Simulation summary

crystal; system; theory; e²Qq/h of ¹¹⁵In [MHz]; local spin population from Voronoi analysis [electrons]
c-indium oxide; Ga_{In}-Mo_{In}, charge +2, spin 1/2, on the In site with 6 O at a mean 2.19 Å and the In site with 6 O at a mean 2.19 Å, about C1 symmetry, nucleus: In with 6 O at 2.12 to 2.29 Å, 3.38 Å from the atom with the most spin; DD-PBE0 on HSE06 geometries; 122; 0.009